LC-ωPBE-D3(BJ)/SMD//B3LYP-D4 with no outer waters run on substitution step from [TaO(OH)₃(H₂O)₂] + H₂O₂ to [Ta(O₂)(OH)₃(H₂O)₂] + H₂O in water, ligand, in any protonation state: peroxide (remark: not checked against measurements, and ωB97M-V/SMD's mean absolute error on binding constants is 8.1 log units) finished: decimal logarithm of the equilibrium constant K at 25 °C = 6.0
ωB97M-V/C-PCM//B3LYP-D4 with no outer waters run on formation of [MoO₃(C₂H₄NO₂)(OH)]²⁻ from [MoO₄]²⁻ and C₂H₅NO₂ in aqueous solution, ligand, in any protonation state: glycinate (remark: not checked against measurements, and ωB97M-V/SMD's mean absolute error on binding constants is 8.1 log units) finished: decimal logarithm of the equilibrium constant K at 25 °C = 1.4
r2SCAN-D4/SMD//B3LYP-D4 with 12 explicit outer waters run on reaction of [AsO₂(OH)₂]⁻ with H₂O₂ in water to give [AsO₂(HO₂)(OH)]⁻ and H₂O, ligand, in any protonation state: peroxide (remark: not checked against measurements, and ωB97M-V/SMD's mean absolute error on binding constants is 1.8 log units) finished: decimal logarithm of the equilibrium constant K at 25 °C = -2.9
r2SCAN-D4/SMD//B3LYP-D4 with no outer waters run on complexation of aqueous NbO(OH)₃(H₂O)₂ by C₆H₈O₇ to form Nb(C₆H₆O₇)(OH)₃ plus 3 H₂O, ligand, in any protonation state: citrate (remark: not checked against measurements, and ωB97M-V/SMD's mean absolute error on binding constants is 8.1 log units) finished: decimal logarithm of the equilibrium constant K at 25 °C = 9.6
r2SCAN-D4/SMD//B3LYP-D4 with 12 explicit outer waters run on the aqueous equilibrium [Si(OH)4] + C3H6O3 ⇌ [Si(C3H5O3)(OH)3] + H2O, ligand, in any protonation state: L-lactate (remark: not checked against measurements, and ωB97M-V/SMD's mean absolute error on binding constants is 1.8 log units) finished: decimal logarithm of the equilibrium constant K at 25 °C = -2.5
ωB97M-V/SMD//B3LYP-D4 with no outer waters run on substitution of C₂H₂O₄ for H₂O in aqueous [TiO(H₂O)₅]²⁺ to form [TiO(C₂H₂O₄)(H₂O)₄]²⁺, ligand, in any protonation state: oxalate (remark: not checked against measurements, and ωB97M-V/SMD's mean absolute error on binding constants is 8.1 log units) finished: decimal logarithm of the equilibrium constant K at 25 °C = -4.3, standard molar Gibbs energy of reaction at 25 °C = 24.5 kJ/mol
PBE0-D3(BJ)/SMD//B3LYP-D4 with no outer waters run on aqueous equilibrium [SiO(OH)3]⁻ + C2H4O2 ⇌ [Si(C2H3O2)(OH)4]⁻, ligand, in any protonation state: acetate (remark: not checked against measurements, and ωB97M-V/SMD's mean absolute error on binding constants is 8.1 log units) finished: decimal logarithm of the equilibrium constant K at 25 °C = 0.9
LC-ωPBE-D3(BJ)/SMD//B3LYP-D4 with no outer waters run on substitution of NH₃ for H₂O in aqueous [Hf(OH)₂(H₂O)₆]²⁺ to form [Hf(NH₃)(OH)₂(H₂O)₅]²⁺ (remark: not checked against measurements, and ωB97M-V/SMD's mean absolute error on binding constants is 8.1 log units) finished: decimal logarithm of the equilibrium constant K at 25 °C = 3.7
DLPNO-CCSD(T)/CBS//B3LYP-D4 plus ωB97M-V/SMD solvation with no outer waters run on reaction of [NbO(OH)₄(H₂O)]⁻ with H₄SiO₄ in water to give [NbO(H₃SiO₄)(OH)₃(H₂O)]⁻ and H₂O, ligand, in any protonation state: silicate (remark: not checked against measurements, and ωB97M-V/SMD's mean absolute error on binding constants is 8.1 log units) finished: decimal logarithm of the equilibrium constant K at 25 °C = 4.8
r2SCAN-D4/SMD//B3LYP-D4 with 12 explicit outer waters run on complexation of aqueous TaO(OH)₃(H₂O)₂ by C₆H₆O₂ to form Ta(C₆H₄O₂)(OH)₃(H₂O) plus 2 H₂O, ligand, in any protonation state: catecholate (remark: not checked against measurements, and ωB97M-V/SMD's mean absolute error on binding constants is 1.8 log units) finished: decimal logarithm of the equilibrium constant K at 25 °C = 6.7
LC-ωPBE-D3(BJ)/SMD//B3LYP-D4 with no outer waters run on the aqueous equilibrium [B(HO2)(OH)3]⁻ + H2O2 ⇌ [B(HO2)2(OH)2]⁻ + H2O, ligand, in any protonation state: peroxide (remark: not checked against measurements, and ωB97M-V/SMD's mean absolute error on binding constants is 8.1 log units) finished: decimal logarithm of the equilibrium constant K at 25 °C = 0.5
ωB97M-V/C-PCM//B3LYP-D4 with no outer waters run on [MoO₃(O₂)]²⁻ + H₂O₂ ⇌ [MoO₂(O₂)₂]²⁻ + H₂O in water, ligand, in any protonation state: peroxide (remark: not checked against measurements, and ωB97M-V/SMD's mean absolute error on binding constants is 8.1 log units) finished: decimal logarithm of the equilibrium constant K at 25 °C = 5.4